According to PET-OMat-S (machine-learned potential), TbRu2B2 (I4/mmm) (-1.5% uniaxial strain along [110], other dimensions held) has a lowest zone-centre optic mode frequency (negative when imaginary) of 96.22 cm⁻¹.

At the PET-OMat-S (machine-learned potential) level, MgVRh2 (P4/mmm) shows a lowest zone-centre optic mode frequency (negative when imaginary) of 107.6 cm⁻¹.

At the PBEsol level, Rb2TeSOF4 (Cm) shows a lowest zone-centre optic mode frequency (negative when imaginary) of 43.14 cm⁻¹, a mean clamped-ion dielectric constant of 2.670 and a direction-averaged n(0) of 1.634.

According to LDA, Pt2YCa (P4/mmm) (-1.5% uniaxial strain along [001]) has a lowest zone-centre optic mode frequency (negative when imaginary) of 80.74 cm⁻¹.

At the r²SCAN+rVV10 level, Pd2GeO6 (C2/m) shows a lowest zone-centre optic mode frequency (negative when imaginary) of 132.5 cm⁻¹.

According to r²SCAN, Ga2InP2As (I-4m2) (at 0.5 GPa) has a lowest zone-centre optic mode frequency (negative when imaginary) of 72.77 cm⁻¹, a mean κ_lat (T = 300 K) of 36.60 W m-1 K-1, a 300 K lattice thermal conductivity (LTC) transverse to the c axis of 39.97 W m-1 K-1 and an orientation-averaged phonon thermal conductivity at room temperature for isotopically pure material of 37.39 W m-1 K-1.

At the r²SCAN+D3(BJ) level, ordered ZrS1.5Te0.5 (P3m1) shows a lowest zone-centre optic mode frequency (negative when imaginary) of 26.40 cm⁻¹.

At the PBEsol level, Na6OTe2 (Fm-3m) shows a lowest zone-centre optic mode frequency (negative when imaginary) of 28.68 cm⁻¹ and a birefringence n_∥ − n_⊥ relative to the optic axis of 0.000.

At the MACE-MPA-0 (machine-learned potential) level, Ag2Si (R-3m) shows a lowest zone-centre optic mode frequency (negative when imaginary) of 36.41 cm⁻¹.

At the PBEsol level, Ge2Si3C3 (P3m1) (+4.5% shear strain between [11-20] and [1-100]) shows a lowest zone-centre optic mode frequency (negative when imaginary) of 41.65 cm⁻¹.

At the HSE06 level, GaPdSrBa (R3m) (at 2 GPa) shows a lowest zone-centre optic mode frequency (negative when imaginary) of 55.25 cm⁻¹.

According to MACE-MPA-0 (machine-learned potential), GaIr3V2 (P4/mmm) has a lowest zone-centre optic mode frequency (negative when imaginary) of 46.49 cm⁻¹.

According to PBEsol, Ga4In2PAs5 (P3m1) has a lowest zone-centre optic mode frequency (negative when imaginary) of 33.33 cm⁻¹.

At the PBEsol level, C11b Cr2Al (I4/mmm) (+2% uniaxial strain along [100], other dimensions held) shows a lowest zone-centre optic mode frequency (negative when imaginary) of 208.5 cm⁻¹.

According to r²SCAN, YRb3I6 (R-3) has a lowest zone-centre optic mode frequency (negative when imaginary) of 28.84 cm⁻¹, a mean clamped-ion dielectric constant of 2.911, a direction-averaged n(0) of 1.706 and a birefringence n_∥ − n_⊥ relative to the optic axis of 0.026.

At the PBEsol level, ordered AlAs0.2Sb0.8 (R3m) shows a lowest zone-centre optic mode frequency (negative when imaginary) of 37.24 cm⁻¹, a mean κ_lat (T = 300 K) of 26.04 W m-1 K-1, a 300 K lattice thermal conductivity (LTC) transverse to the c axis of 28.21 W m-1 K-1 and an orientation-averaged phonon thermal conductivity at room temperature for isotopically pure material of 26.45 W m-1 K-1.

At the PBEsol level, GaIn4P4As (Imm2) (on the lattice of In4GaP4Sb) shows a lowest zone-centre optic mode frequency (negative when imaginary) of 48.38 cm⁻¹.

According to PBEsol, LaPd2Si (R-3m) (on the lattice of LaPd2Ga) has a lowest zone-centre optic mode frequency (negative when imaginary) of 81.99 cm⁻¹.

At the PET-OMAD-S (machine-learned potential) level, ZnHg4S3Se2 (R3m) (on the lattice of Cd4ZnS3Se2) shows a lowest zone-centre optic mode frequency (negative when imaginary) of 14.18 cm⁻¹.

At the PET-OMat-S (machine-learned potential) level, Au4Zn (I4/mmm) shows a lowest zone-centre optic mode frequency (negative when imaginary) of 46.73 cm⁻¹.

According to r²SCAN, HgCd3S2Te2 (P3m1) has a lowest zone-centre optic mode frequency (negative when imaginary) of 18.82 cm⁻¹.

According to r²SCAN, infinite-layer NiLaO2 (-2.4% biaxial strain in the (001) plane) (remark: doubtful) has a lowest zone-centre optic mode frequency (negative when imaginary) of 69.76 cm⁻¹.

At the MACE-MPA-0 (machine-learned potential) level, Ta4W (R-3m) (-3% uniaxial strain along [11-20]) shows a lowest zone-centre optic mode frequency (negative when imaginary) of 115.2 cm⁻¹.

At the r²SCAN level, GaCo2Fe (Fm-3m) (+2.4% biaxial strain in the (001) plane, other dimensions held) shows a lowest zone-centre optic mode frequency (negative when imaginary) of 201.1 cm⁻¹.